First-principles data

When C54 RuAl2 (-3% (001) biaxial strain) is calculated with HSE06, the volume per atom is 13.0 A^3/atom. When TiAl [P63/mmc] is calculated with PET-OMAD-S (machine-learned potential) (remark: without LO-TO splitting), the highest Γ-point phonon frequency is 315 cm⁻¹. When YAlSi [No. 109] is calculated with vdW-DF-cx, the DOS within ~0.2 eV of EF is 0.127 states/eV per atom. We ran PBEsol on Hg4Se3S [No. 38] ([010] axis strained uniaxially by -3%) and found that its volume per atom is 29.1 A^3/atom. When BePbZn2S4 [I-42m] (on the lattice of BeHgZn2S4) is calculated with r2SCAN (remark: without LO-TO splitting), the highest Γ-point phonon frequency is 575 cm⁻¹. When SrMgAl4 [No. 191] ([11-20] axis strained uniaxially by +2%) is calculated with mBEEF, the volume per atom is 22.5 A^3/atom. When CaCdSi [No. 129] is calculated with AM05 (remark: doubtful: it includes the strain energy of another functional's geometry), the E_f is -0.33 eV/atom. We ran AM05 on CsCl-type NiMn and found that its net spin moment is 2.16 Bohr magnetons per atom. When NaK3Br4 [Cmmm] is calculated with r2SCAN, the E_f is -2.02 eV/atom. In experiments on unstrained TiO2 (anatase, I41/amd), the smallest direct gap is 3.5 eV. We ran HISS on TiO2-II [Pbcn] (-1.2% uniaxial strain along [010]) and found that its calculated minimum direct band gap is 5.036 eV. When Ni3Si [Pm-3m] (+2.25% shear strain between [110] and [001]) is calculated with WC, the minimum optical phonon frequency ω_min at the Γ point (imaginary modes negative) is 203.7 cm⁻¹. We ran PBEsol on V6CoPd [Pm-3] and found that its K0 is 222 GPa. When Bi4S3SeTe2 [R3m] is calculated with r²SCAN+D3(BJ), the hole conductivity effective mass (directional harmonic mean) is 0.666 m0. We ran PBEsol on CuHg2InTe4 [No. 8] (+2.4% (010) biaxial strain) (remark: without LO-TO splitting) and found that its highest Γ-point phonon frequency is 162 cm⁻¹. When Ga8Sb5As3 [No. 119] is calculated with B1WC, the calculated bandgap energy is 0.46 eV. We ran PBEsol on SrTa2Pt2 [No. 139] and found that its resistivity–mean free path product in the basal plane is 17.50 10⁻¹⁶ Ω m², its (ρλ)_c is 14.92 10⁻¹⁶ Ω m², its νH is 0.331, its polycrystalline longitudinal sound velocity is 3.832 km s⁻¹, its polycrystalline shear wave velocity is 1.928 km s⁻¹ and its elastic Debye temperature θD is 231.2 K. When TiZrGe [No. 129] is calculated with r2SCAN, the orientationally averaged unscreened plasma frequency is 3.708 eV, the basal-plane Drude plasma energy ħω_p is 4.035 eV, the ωp ∥ c is 2.946 eV, the orientationally averaged ρλ figure of merit is 14.39 10⁻¹⁶ Ω m², the resistivity–mean free path product in the basal plane is 12.46 10⁻¹⁶ Ω m² and the (ρλ)_c is 20.88 10⁻¹⁶ Ω m². When MgAgBr3 [R-3] is calculated with r2SCAN, the minimum optical phonon frequency ω_min at the Γ point (imaginary modes negative) is 17.32 cm⁻¹, the one-third of the trace of the high-frequency dielectric tensor is 3.613, the direction-averaged n(0) is 1.901 and the refractive index difference ne − no is -0.146. We ran PBEsol on ScZr2Zn6 [No. 191] and found that its calculated bandgap energy is 0.00 eV. We ran HSE06 on aluminum thiophosphate [No. 82] and found that its calculated bandgap energy is 3.55 eV. When NaO3At [No. 161] is calculated with TASK, the hole conductivity effective mass (directional harmonic mean) is 0.305 m0. We ran r²SCAN50 on Rb4Au4SeS3 [No. 44] (remark: doubtful: it includes the strain energy of another functional's geometry) and found that its RbAuS–RbAuSe mixing energy (Cmcm endmembers as reference) is 1.418 meV/atom. When Be5Ti [No. 191] is calculated with PET-OMAD-S (machine-learned potential), the volume per atom is 9.3 A^3/atom. We ran PBEsol on MgCd3S4 [No. 160] and found that its calculated minimum direct band gap is 1.347 eV. We ran SevenNet-0 (machine-learned potential) on potassium auride [No. 225] and found that its volume per atom is 42.3 A^3/atom. We ran LDA on RbAgO2 [No. 63] and found that its one-third of the trace of the high-frequency dielectric tensor is 3.964 and its direction-averaged n(0) is 1.991. When PtSi2 [No. 225] is calculated with HSE12s+SOC (remark: doubtful), the mean Fermi velocity ⟨vF⟩ is 7.160 10⁵ m/s. When CuScCl4 [No. 82] is calculated with vdW-DF-cx, the calculated bandgap energy is 2.49 eV. When CsRbLi2Te2 [No. 99] is calculated with PBEsol, the E_f is -1.07 eV/atom. When YFCl2 [No. 15] is calculated with r2SCAN, the E_f is -3.25 eV/atom. When GaAl3As2PSb [No. 6] is calculated with LDA, the E_f is -0.37 eV/atom. We ran HSEsol on MgYZn2Ga [I-4m2] (remark: without LO-TO splitting) and found that its highest Γ-point phonon frequency is 278 cm⁻¹.